Relaxed structures from a DFT study of the reaction CO* → C* + O* on Mo(110) precovered with 8.9 Cl per nm²

They can include metastable forms and reference structures, such as a clean host or a free molecule. Learned potentials proposed many of the starting structures, and made any amorphous part.

A slab (Cl10Mo64), relaxed in rev-vdW-DF2 with the first 32 atoms held:
74
Lattice="10.9074 0 0 -3.6358 10.2836 0 0 0 22.5" pbc="T T F"
Mo 0 0 6
Mo 2.727 0 6
Mo 5.454 0 6
Mo 8.181 0 6
Mo -0.909 2.571 6
Mo 1.818 2.571 6
Mo 4.545 2.571 6
Mo 7.272 2.571 6
Mo -1.818 5.142 6
Mo 0.909 5.142 6
Mo 3.636 5.142 6
Mo 6.363 5.142 6
Mo -2.727 7.713 6
Mo 0 7.713 6
Mo 2.727 7.713 6
Mo 5.454 7.713 6
Mo 0.909 1.285 8.226
Mo 3.636 1.285 8.226
Mo 6.363 1.285 8.226
Mo 9.089 1.285 8.226
Mo 0 3.856 8.226
Mo 2.727 3.856 8.226
Mo 5.454 3.856 8.226
Mo 8.181 3.856 8.226
Mo -0.909 6.427 8.226
Mo 1.818 6.427 8.226
Mo 4.545 6.427 8.226
Mo 7.272 6.427 8.226
Mo -1.818 8.998 8.226
Mo 0.909 8.998 8.226
Mo 3.636 8.998 8.226
Mo 6.363 8.998 8.226
Mo 5.453 0.017 10.422
Mo 8.178 0.001 10.399
Mo 4.557 2.562 10.414
Mo 7.255 2.566 10.422
Mo 9.993 2.575 10.43
Mo 9.074 5.142 10.423
Mo 0.896 5.15 10.431
Mo -0.006 7.727 10.423
Mo 2.721 7.716 10.43
Mo 2.719 -0.001 10.491
Mo 1.818 2.565 10.498
Mo 3.641 5.144 10.498
Mo 6.36 5.149 10.491
Mo -2.724 7.711 10.528
Mo 5.475 7.697 10.553
Mo -3.614 10.268 10.553
Mo 6.388 1.267 12.536
Mo 8.212 3.865 12.503
Mo 0.911 8.964 12.504
Mo 0.896 1.322 12.633
Mo 9.004 1.309 12.639
Mo 2.807 3.799 12.589
Mo 0.047 3.918 12.647
Mo -0.922 6.436 12.597
Mo 1.776 6.362 12.646
Mo 4.506 6.426 12.633
Mo 3.583 9.069 12.639
Mo 3.638 1.34 12.703
Mo 5.401 3.835 12.704
Mo 6.319 9.028 12.653
Mo 7.3 6.376 12.871
Mo -1.761 8.988 12.871
Cl -0.501 2.261 14.515
Cl 3.153 7.429 14.515
Cl 2.212 0.609 14.626
Cl 5.35 2.002 14.614
Cl 1.647 4.618 14.604
Cl 8.801 5.193 14.575
Cl 5.617 5.424 14.625
Cl -0.148 7.968 14.575
Cl 4.903 10.029 14.586
Cl 7.504 8.189 14.662
